Calculated properties

Cd3Na2Te4 [P-43m] | PBE+D3(BJ) | E_form: -0.4 eV per atom
VGaC2 [P63mc] | revPBE | E_form: 0.4 eV per atom
Heusler InCu2Y | PW91 (remark: doubtful: it includes the strain energy of another functional's geometry) | E_form: -0.3 eV per atom
GeZrO4 [P-4m2] | DFT (PBEsol) | E_form: -2.4 eV per atom
ZnLiAsO4 [I-4] | DFT (PBE) | E_form: -1.6 eV per atom
Al8Cu2PtRu [C222] | TPSS (remark: doubtful: it includes the strain energy of another functional's geometry) | E_form: -0.3 eV per atom
VBiSe4 [P-6m2] | PBE+D3(BJ) | E_form: -0.2 eV per atom
YInGa2O6 [P-3m1] | DFT (PBE) (remark: doubtful: it includes the strain energy of another functional's geometry) | E_form: -2.2 eV per atom
Re3P [I-42m] | DFT (PBEsol) | E_form: -0.1 eV per atom
Ba2SI2 [Ibam] | MACE-MPA-0+D3(BJ) (machine-learned potential) | E_form: -2.1 eV per atom
Al2In4As3Sb3 [P3m1] | PET-OMat-S (machine-learned potential) | E_form: -0.2 eV per atom
ScPb2TaSe6 [Fm-3m] | DFT (PBE) | E_form: -0.6 eV per atom